crystal, space group, observed, theory, formation energy from the elements [eV per atom]
CaTaNbO6, Pna21, -, r²SCAN, -3.21
BaMgZnS3, Pmn21, -, r²SCAN, -1.57
cubic Laves phase TaBe2, -, -, PBEsol, -0.19
Sb2O2ClF, P-1, -, rev-vdW-DF2, -1.55
NdTiTaO6, Pna21, -, r2SCANh, -3.49
La4GaTe3, P2/c, -, r2SCAN+rVV10, -1.57
VO2F (vanadium dioxyfluoride), P63/m, -, r²SCAN, -2.63
BaAg2(O2)Br2, I4/mmm, -, r2SCAN+rVV10, -1.10
Li3Ta3OSeSF12, P4/n, -, r2SCANh, -3.08
MgGa2SiAs4, P2221, -, r2SCAN+rVV10, -0.39
K2SnTeO6, R3, -, HSE06, -1.52
ZrAs, Fm-3m, -, r²SCAN, -1.27
Hf4B2BiS, P-6m2, -, r²SCAN, -0.96
TcRh, Pmma, -, r²SCAN, -0.20
In2Nb4O11, R-3c, -, r²SCAN, -2.53
TiSiO4 (titanium orthosilicate), Cmmm, -, HSE06, -2.90
BaWO3F2, Pmn21, -, HSE06, -2.93
Pb3W2O9, C2, -, r2SCANh, -1.90
Ba3MgCd5As6, I-4m2, -, HSEsol, -0.77
LaDy2BiThO4Te, P4mm, -, HSE06, -2.98
NH4F, P63mc, "formation enthalpy -464 kJ/mol (solid, 298 K)", rev-vdW-DF2, -0.91
NaPt2S3, P-3m1, -, optB86b-vdW, -0.63
RbB2PO6, I41/acd, -, r²SCAN, -2.51
LiBa2C3F, P4/mbm, -, r²SCAN, -0.99